Calculations on LiSc2BiO6 (R3) with r2SCAN+D3(BJ) yield a formation energy of -2.59 eV per atom. Calculations on Al3 Ga2 P2 Sb3 (No. 160) with DFT (r2SCAN) yield a formation energy of -0.34 eV per atom. Calculations on Cu2 Pd1 Zr2 (No. 139) with AM05 (remark: doubtful: it includes the strain energy of another functional's geometry) yield a formation energy of -0.28 eV per atom. With PBEsol+SOC, we obtain for BaAsH (P21/m) a formation energy of -0.75 eV per atom. Calculations on Al1 Hf2 N3 (No. 71) with RPA@r2SCAN yield a formation energy of -1.48 eV per atom. Measurements on BaV2O6 (C222) find a formation enthalpy of -2.6279 eV/atom (298 K). With hybrid DFT (HSE06), we obtain for barium metavanadate (No. 12) a formation energy of -2.67 eV per atom. Calculations on Ge5S4Te (C2/m) with DFT (r2SCAN) yield a formation energy of -0.10 eV per atom. Calculations on As1 N3 Sc4 (No. 221) with DFT (PBEsol) yield a formation energy of -1.43 eV per atom. Calculations on Fe1 Ni1 Rh1 (No. 107) with SevenNet-l3i5 (machine-learned potential) (remark: doubtful: it relaxed to a cell whose proportions differ from the given one's by over 8%) yield a formation energy of -0.05 eV per atom. Calculations on S2 Sc2 Te1 (No. 160) with r2SCAN+SOC (remark: doubtful: it includes the strain energy of another functional's geometry) yield a formation energy of -1.87 eV per atom. Calculations on Al2 As2 Ga1 P1 (No. 44) with DFT (r2SCAN) yield a formation energy of -0.60 eV per atom. Calculations on Au1 In1 Sn1 (No. 129) with DFT (r2SCAN) yield a formation energy of -0.07 eV per atom. Calculations on Sr2AgGa3 (P-6m2) with SevenNet-0 (machine-learned potential) yield a formation energy of -0.42 eV per atom. Calculations on N6 Ti1 Y3 Zr2 (No. 12) with DFT (r2SCAN) yield a formation energy of -1.93 eV per atom. With PET-OMat-S+D3(BJ) (machine-learned potential), we obtain for As4 Cl4 Se3 Te1 (No. 1) a formation energy of -0.47 eV per atom. Calculations on Hf1 Sb4 Y4 Zr3 (No. 12) with SevenNet-0 (machine-learned potential) yield a formation energy of -0.81 eV per atom. With hybrid DFT (HSE06), we obtain for Ba2AgAu (P3m1) (remark: doubtful: it includes the strain energy of another functional's geometry) a formation energy of -0.31 eV per atom. Calculations on Ti2In (P63/mmc) with r2SCAN+D3(BJ) yield a formation energy of -0.20 eV per atom. Calculations on Hg2 Se1 Te1 (No. 156) with DFT-LDA (remark: doubtful: it includes the strain energy of another functional's geometry) yield a formation energy of -0.11 eV per atom. With r2SCAN+rVV10, we obtain for Sn3SSe5 (P3m1) a formation energy of -0.46 eV per atom. With hybrid DFT (HSE06), we obtain for scheelite lanthanum niobate a formation energy of -3.34 eV per atom. With DFT (PBEsol), we obtain for Al4 C1 S4 (No. 36) a formation energy of -0.77 eV per atom. With revTPSS, we obtain for Ca1 Cl1 N1 Sr1 (No. 166) a formation energy of -1.55 eV per atom. Calculations on C1 N3 Ti4 (No. 47) with DFT (PBEsol) yield a formation energy of -1.70 eV per atom. With rev-vdW-DF2, we obtain for Ag1 Cu2 S4 Si1 (No. 121) (remark: doubtful: it includes the strain energy of another functional's geometry) a formation energy of -0.48 eV per atom. With PET-OMat-S (machine-learned potential), we obtain for Ir1 Ti1 V2 (No. 131) a formation energy of -0.52 eV per atom. With hybrid DFT (HSE06), we obtain for Nb1 Re2 V1 (No. 225) a formation energy of -0.43 eV per atom. Calculations on Al2 Ba1 O6 Pb1 (No. 148) with MACE-MPA-0 (machine-learned potential) yield a formation energy of -2.45 eV per atom. Calculations on Au3 Zn2 (No. 71) with DFT (PBEsol) yield a formation energy of -0.19 eV per atom. Calculations on LiNbSe3 (R3c) with DFT (r2SCAN) yield a formation energy of -0.92 eV per atom. Calculations on Cd1 H4 Mg1 O4 (No. 1) with MACE-MPA-0 (machine-learned potential) yield a formation energy of -1.53 eV per atom. Calculations on Cs1 Rb1 S4 Sn1 Th1 (No. 10) with DFT (PBEsol) yield a formation energy of -1.40 eV per atom.